First-principles data

When tetragonal Os$_{4}$ReW$_{2}$SiB$_{2}$ [P4/mbm, tetragonal] is calculated with r2SCAN, the mean atomic volume is 12.5 A^3/atom. When cubic PtHfGe [F-43m, cubic] (temperature: 300) is calculated with Boltzmann equation in PET-MAD, on a structure that the potential relaxed and DFT didn't, the relative coherence contribution to the lattice thermal conductivity at 300 K (BTE, machine-learned potential) is 1 %, the relative weight of the four-phonon channel in the scattering of phonons that carry heat, from MLIP-based Boltzmann transport at 300 K is 4 % and the Λ at κ$_{cum}$/κ$_{L}$ = 0.5 (MLP-based phonon BTE, 300 K) is 114.3 nm. We ran HSE06+D3 on Ruddlesden-Popper ZrBa$_{2}$O$_{4}$ and found that its magnetic moment per atom is 0.00 μB per atom. We ran r2SCAN+U on LiCo2FeO6 [P1] and found that its formation energy from the elements is -1.30 eV per atom. We ran r2SCAN, from the optical spectrum on tetragonal Co$_{2}$YB$_{2}$ [I4/mmm, tetragonal] and found that its free-carrier plasma frequency ω$_{p}$ is 4.33 eV. We ran r2SCAN on Zr3Ga [I-4] (species: O2) and found that its energy released on O$_{2}$ uptake is 12.22 eV per molecule and its gravimetric O$_{2}$ uptake in the first step is 0.9 %. When monoclinic GeH$_{2}$·NH$_{3}$·H$_{2}$O [P2$_{1}$, monoclinic] is calculated with r2SCAN+rVV10, the mean atomic volume is 9.6 A^3/atom. We ran anisotropic Eliashberg theory in r2SCAN on rhombohedral Mo$_{2}$ScB$_{6}$ [R-3m, rhombohedral] and found that its r2SCAN superconducting critical temperature from the anisotropic Eliashberg equations is 0.0 K.